Calculated properties

According to dielectric-dependent range-separated hybrid r2SCAN, a vacancy of Sn beside an adatom of H in free-standing monolayer 1T-SnS2 (remark: the defect holds the carrier little better than the perfect sheet does; the same atoms are lower as another defect; such values missed their lab check) has an E(+2/+1) - E_VBM of 0.08 eV, an E_CBM - E(+2/+1) of 3.50 eV and a (+2/+1) charge transition level relative to the vacuum level of -7.95 eV.
At the LC-ωPBE-D3(BJ)/SMD//B3LYP-D4 level, aqueous-phase rupture of the Ta–O linkage in TaO(OH)2-OTaO(OH)2, a cluster mimicking Ta2O5, by a pair of HF molecules (3 extra explicit H2O, [preassociated etchant] = 1 M, via initial coordination of the entering group to the metal) (remark: this method missed its lab check; no saddle was found, so a constrained structure stands in for it; includes the metal's uptake of water; the metal may hold too few waters; forms with a further bridge, which can be much lower, were left out) shows a ΔG(isolated reactants → Ta–O cleavage TS4) at 25 °C of -104.4 kJ/mol.
At the PW6B95-D3(BJ)//ωB97X-D3(BJ) level, the gas-phase ligand exchange MoOF4 + Al(N(CH3)2)3 → MoO(N(CH3)2)F3 + Al(N(CH3)2)2F (remark: not checked against measurements) shows an enthalpy change of the reaction at 298 K of -103.9 kJ/mol.
According to rev-vdW-DF2, a single Sb-for-Ti substitution 3.1 Å under the mixed Si–Ti termination of TiSi(210) (setting with a > c > b) has a h_Sb above the clean-surface top atomic plane of -2.46 Å, an off-centre displacement of the antimony atom of 0.70 Å, a closest antimony–silicon contact distance of 2.68 Å, a closest antimony–titanium contact distance of 2.71 Å, a net Bader charge of Sb of -0.24 e and a largest host-lattice atomic displacement u_max of 0.84 Å.
According to transition-state theory on HSE06-D3(BJ)//r2SCAN+rVV10 with a ωB97M-V cluster correction, the etch step (*N)2(*NH)Si(OH) + HF(g) + NH3(g) → (*N)2SiF(OH)···*NH2 + NH3(g) (HF adding across the Si-N back bond (to *NH), with NH3 as the proton's relay) on β-Si3N4(0001) with 6.0 OH and 6.0 NH per nm² (1.50 nm² cell) (remark: r2SCAN+rVV10 missed its lab check on barriers; a higher saddle may lie on the way; a lower path may exist; a proton is already shared or passed in the adsorbed state; the products lie above the transition state; the saddle covers only a later part of the step; the surface is metastable, as it has a lower form) has a base-10 logarithm of the first-order rate constant in s⁻¹ for reaction of the adsorbed reactant at 25 °C of -13.2, a base-10 logarithm of the first-order rate constant in s⁻¹ for reaction of the adsorbed reactant at 250 °C of -1.9 and a base-10 logarithm of the first-order rate constant in s⁻¹ for reaction of the adsorbed reactant at 600 °C of 4.1.
At the r2SCAN level, an In atom (with a share of the trapped electrons; neighbours O at 2.20, 2.31, 2.38 and 2.39 Å; nearest metal Zn at 2.74 Å; 3.99 Å from the defect) at interstitial H (charge -1; as a hydroxyl; nearest metals Zn at 2.5 Å, Ga at 2.5 Å, Ga at 2.6 Å, Zn at 2.9 Å and Ga at 3.1 Å) in amorphous In-Ga-Zn oxide (In:Ga:Zn = 1:2:1) (remark: a learned potential made the glass; it may ionize in a larger cell; metals trap two of the electrons, and in HSE06 such forms are almost never as stable as charge +1; includes a lasting rearrangement of the glass) shows a ns(defect) − ns(no defect) within the same atom's sphere of 0.22.
At the r2SCAN + T-matrix and Boltzmann transport level, C on O's site in wurtzite ZnO in P63mc (charge +4, C relaxed off the site, like an interstitial beside a vacancy, no free-carrier scattering, 1e20 defects/cm³) (remark: this method missed its lab check on dopants that give free carriers; the defect's scattering is probably a little low; rough, as an atom is too loosely held to be harmonic) shows a κ_lat perpendicular to c at 300 K of 13.1 W m⁻¹ K⁻¹ and a κL ∥ c at 300 K of 14.4 W m⁻¹ K⁻¹.
At the harmonic transition-state theory on RPBE//rev-vdW-DF2 level, the decomposition of CH3CH2I* into C2H5* and I* over Ir(111) with MeCp preadsorbed at 1.9 × 10¹⁴ cm⁻² (periodic surface cell of 1.61 square nanometres) (remark: further bonds break past the saddle) shows a lg(k_rev/s⁻¹) at 300 °C, site-normalised, unit coverages of 0.2.